Calculated properties

Sr7TaO8 (I4/mmm, tetragonal) (distant dopant pair) was studied in HSE06 (remark: doubtful: differences from other cells or methods may come from unequal k-meshes, smearings or other settings), where its net spin magnetisation per cell equals 2 Bohr magnetons and its maximum atom-resolved spin moment equals 0.755 Bohr magnetons. Within r2SCAN, Y_Th in ThFeH6 (R-3m, rhombohedral) (sublattice concentration 1/4) is found to have a net spin magnetisation per cell of 1 Bohr magnetons and a maximum atom-resolved spin moment of 0.435 Bohr magnetons. A neutral N vacancy (site 4 of 6) in K2CdN12 (C2/m) (45-atom cell) was studied in PBEsol, where its net spin magnetisation per cell equals 1 Bohr magnetons and its maximum atom-resolved spin moment equals 0.159 Bohr magnetons. Zr_La in KLaTi2O6 (Imm2, orthorhombic) (sublattice concentration 1/4) was studied in N12 (remark: doubtful), where its net spin magnetisation per cell equals 0.319 Bohr magnetons and its maximum atom-resolved spin moment equals 0.041 Bohr magnetons. Ge_N in AgCNS (Pnnm, orthorhombic) (sublattice concentration 1/8) was studied in PBEsol, where its net spin magnetisation per cell equals 1 Bohr magnetons and its maximum atom-resolved spin moment equals 0.150 Bohr magnetons. Neutral Vac_In (site 2 of 3) in In3Ga5P6As2 (R3m, rhombohedral) (48 atoms per supercell) was studied in r2SCAN (remark: doubtful), where its net spin magnetisation per cell equals 1 Bohr magnetons. Within PBEsol, Mn substituting for Ni (site 1 of 2) in CsNiF3 (R3m) (1 in 6) is found to have a net spin magnetisation per cell of 7 Bohr magnetons and a maximum atom-resolved spin moment of 4.288 Bohr magnetons. Neutral Vac_Tl in Pr3Tl (Pm-3m, cubic) (32 atoms per supercell) was studied in PBEsol (remark: doubtful), where its net spin magnetisation per cell equals 63.61 Bohr magnetons. Within r2SCAN+D4, Cd_Cu in delafossite LaCuO2 (dopant: Cd, 12.5%) is found to have a net spin magnetisation per cell of 1 Bohr magnetons and a maximum atom-resolved spin moment of 0.145 Bohr magnetons. Ga substituting for Mo in 2H-MoSe2 (P63/mmc) (1 in 8) was studied in HSE06+D3(BJ) (remark: doubtful), where its net spin magnetisation per cell equals 1 Bohr magnetons. Na substituting for Y in M-YTaO4 (C2/c) (1 in 4) was studied in r2SCAN, where its net spin magnetisation per cell equals 2 Bohr magnetons and its maximum atom-resolved spin moment equals 0.472 Bohr magnetons. La_Ba in Ba2PbB6O12 (R-3, rhombohedral) (sublattice concentration 1/4) was studied in r2SCAN+rVV10, where its net spin magnetisation per cell equals 1 Bohr magnetons and its maximum atom-resolved spin moment equals 0.166 Bohr magnetons. Within LDA, Ta_Al (13-fold site) in Fe3Al2Si3 (P-1, triclinic) (sublattice concentration 1/8) is found to have a net spin magnetisation per cell of 0.011 Bohr magnetons and a maximum atom-resolved spin moment of 0.003 Bohr magnetons. Within r2SCAN+D3(BJ), P_S (site 3 of 5) in a sheet of Mo3S5Te (sublattice concentration 1/15) is found to have a net spin magnetisation per cell of 1 Bohr magnetons and a maximum atom-resolved spin moment of 0.211 Bohr magnetons. Be_N in CN (Pnnm, orthorhombic) (sublattice concentration 1/16) was studied in r2SCAN+D3(BJ), where its net spin magnetisation per cell equals 1 Bohr magnetons and its maximum atom-resolved spin moment equals 0.239 Bohr magnetons. W_Ta in Na2LiTaS4 (P-42m, tetragonal) (sublattice concentration 1/4) was studied in r2SCAN, where its net spin magnetisation per cell equals 1 Bohr magnetons and its maximum atom-resolved spin moment equals 0.639 Bohr magnetons. Sb_Te (next to 4 Zn) in HgZn2S2Te (P3m1, trigonal) (sublattice concentration 1/8) was studied in PBEsol0 (remark: doubtful: the run may have ended in a false, metastable or unconverged electronic or spin state), where its net spin magnetisation per cell equals 0.000 Bohr magnetons and its maximum atom-resolved spin moment equals 0.106 Bohr magnetons. Within r2SCAN, Bi_Pb in K2PbO3 (Cmc2_1, orthorhombic) (sublattice concentration 1/6) is found to have a net spin magnetisation per cell of 1 Bohr magnetons and a maximum atom-resolved spin moment of 0.198 Bohr magnetons. Sb_Te (site 2 of 4) in Cd5ZnSe2Te4 (P3m1, trigonal) (sublattice concentration 1/16) was studied in LDA (remark: doubtful: the moment doesn't fit the electron count, so bands are partly filled on this k-mesh), where its net spin magnetisation per cell equals 0.526 Bohr magnetons and its maximum atom-resolved spin moment equals 0.094 Bohr magnetons. Within r2SCAN, Mn_Mo (next to 8 Mo) in WMo3 (Fm-3m, cubic) (sublattice concentration 1/24) (remark: doubtful: the moment doesn't fit the electron count, so bands are partly filled on this k-mesh) is found to have a net spin magnetisation per cell of 3.222 Bohr magnetons and a maximum atom-resolved spin moment of 3.530 Bohr magnetons. Within LDA+U, neutral Vac_Sr in BaSr2CrF8 (P-1, triclinic) (36 atoms per supercell) is found to have a net spin magnetisation per cell of 10 Bohr magnetons and a maximum atom-resolved spin moment of 3.767 Bohr magnetons. Nb_Sn in LiNbO3-type ZnSnO3 (dopant: Nb, 25%) was studied in r2SCAN+D3(BJ)-ATM (remark: doubtful: the moment doesn't fit the electron count, so bands are partly filled on this k-mesh), where its net spin magnetisation per cell equals 0.875 Bohr magnetons and its maximum atom-resolved spin moment equals 0.449 Bohr magnetons. A neutral Cu vacancy in KMgCuS2 (P2/c) (40-atom cell) was studied in LDA, where its net spin magnetisation per cell equals 1 Bohr magnetons and its maximum atom-resolved spin moment equals 0.406 Bohr magnetons. Within LDA, neutral H_i in KAg3CdC6N6 (P312, trigonal) (34 atoms per supercell) is found to have a net spin magnetisation per cell of 1.001 Bohr magnetons and a maximum atom-resolved spin moment of 0.297 Bohr magnetons. A neutral Al-on-As antisite (site 5 of 5) in GaAl5PAs5 (Pmm2) (24-atom cell) was studied in r2SCAN+D4 (remark: doubtful: the moment doesn't fit the electron count, so bands are partly filled on this k-mesh), where its net spin magnetisation per cell equals 1 Bohr magnetons and its maximum atom-resolved spin moment equals 0.196 Bohr magnetons. Within r2SCAN, Pb_Ni in ilmenite NiTiO3 (R-3, rhombohedral) (sublattice concentration 1/8) (remark: not the ground state) is found to have a net spin magnetisation per cell of 14 Bohr magnetons and a maximum atom-resolved spin moment of 1.669 Bohr magnetons. Within HSE06, Ga_Pt in CrPtPd6 (P4/mmm, tetragonal) (sublattice concentration 1/4) (remark: doubtful) is found to have a net spin magnetisation per cell of 9.147 Bohr magnetons. Within r2SCAN+D3(BJ), neutral Va_P in tavorite VPO4F (28 atoms per supercell) is found to have a net spin magnetisation per cell of 1 Bohr magnetons and a maximum atom-resolved spin moment of 0.167 Bohr magnetons. Within PBEsol, Al substituting for Pb in Sr2CaPbS4 (P2/m) (16.7% Al) is found to have a net spin magnetisation per cell of 1 Bohr magnetons and a maximum atom-resolved spin moment of 0.373 Bohr magnetons. Within LDA, neutral Vac_Te (site 2 of 2) in Pb8S3SeTe4 (R-3m, rhombohedral) (32 atoms per supercell) is found to have a net spin magnetisation per cell of 0.000 Bohr magnetons and a maximum atom-resolved spin moment of 0.000 Bohr magnetons. Within r2SCAN+D3(BJ), Rb_Sr in SrO2 (Cmcm, orthorhombic) (sublattice concentration 1/12) is found to have a net spin magnetisation per cell of 1 Bohr magnetons and a maximum atom-resolved spin moment of 0.291 Bohr magnetons. Within r2SCAN+D3(BJ), Sn_In in InGa5S6 (P3m1, trigonal) (sublattice concentration 1/4) (remark: doubtful) is found to have a net spin magnetisation per cell of 0.333 Bohr magnetons and a maximum atom-resolved spin moment of 0.056 Bohr magnetons.